Calculated properties

According to CHGNet 0.3.0 (machine-learned potential), ordered Ba0.5Sr0.5TiO3 (space group Fm-3m) ((110) plane strained biaxially by -1.2%) has a volume per atom of 12.5 Å^3/atom.

At the PBEsol level, CuNi4Co3 (space group P3m1) ((10-10) plane strained biaxially by -3%) shows a c of 15.61 angstrom, a ρ of 9.717 g cm⁻³, a mean nearest-neighbour (NN) spacing of 2.381 angstrom, a shortest Cu–X distance (X in the first shell) of 2.383 angstrom, a longest Cu bond length in the first coordination shell of 2.487 angstrom and an ε⊥ (normal to the (10-10) plane) of 2.646 %.